| Compound | Space group | System | Functional | E_f [eV per atom] |
|---|---|---|---|---|
| trigonal Al₄GeC₂ | P3̄m1 | - | DFT-r2SCAN | -0.05 |
| trigonal Mg₃Si₂S₆ | P3̄1c | - | r²SCAN+rVV10 | -1.25 |
| LiAl2O4 | Fd-3m | - | DFT-r2SCAN | -2.67 |
| monoclinic VSc₂ON₂ | P2₁/m | no spin | DFT-r2SCAN | -2.26 |